| crystal | case | theory | remark | result |
|---|---|---|---|---|
| Si(111), with one Br on each top Si atom | etch step (*Si)3SiBr + Br(g) → (*Si)2SiBr2 + *Si• (Br• breaking the Si-Si back bond), 1.15 nm² cell | rev-vdW-DF2//r2SCAN+rVV10 | r2SCAN+rVV10 missed its lab check on barriers; a higher saddle may lie on the way; a lower path may exist; its electronic state is in doubt; semilocal DFT tends to lower or remove radicals' barriers; the saddle covers only part of the step | energy barrier from the adsorbed state 2.17 eV |
| a-SiO2 slab with 4.1 surface OH per nm² | reaction O-H* + Si2H6 → O-SiH2(SiH3)* + H2, A = 1.45 nm² per cell | HSE06-D3(BJ)//r2SCAN+rVV10 | r2SCAN+rVV10 missed its lab check on barriers; one patch of a glass that a learned potential made; the slab has a lower form | reaction barrier from the adsorbed state 1.67 eV; apparent barrier (transition state vs. separated reactants) 1.01 eV |